First-principles data

According to r²SCAN, Tb₆Ni₂Ga [Immm] has an elastic stiffness constant C44 of 26.5 GPa, an elastic stiffness constant C55 of 20.8 GPa and an elastic stiffness constant C66 of 22.0 GPa. According to r²SCAN+rVV10, Rb₂WSe₄ [Pnma] has an elastic stiffness constant C44 of 6.8 GPa, an elastic stiffness constant C55 of 9.7 GPa and an elastic stiffness constant C66 of 7.6 GPa. At the r²SCAN level, Pd₅In₂Bi [I4/mmm] shows an elastic stiffness constant C11 of 192 GPa, an elastic stiffness constant C12 of 68.4 GPa, an elastic stiffness constant C13 of 125 GPa, an elastic stiffness constant C33 of 152 GPa, an elastic stiffness constant C44 of 42.3 GPa and an elastic stiffness constant C66 of 0.3 GPa. At the r²SCAN level, CuNbO₃F [P1̄] shows an elastic stiffness constant C11 of 208 GPa, an elastic stiffness constant C12 of 55.7 GPa, an elastic stiffness constant C13 of 82.0 GPa, an elastic stiffness constant C22 of 167 GPa, an elastic stiffness constant C23 of 73.8 GPa and an elastic stiffness constant C33 of 294 GPa.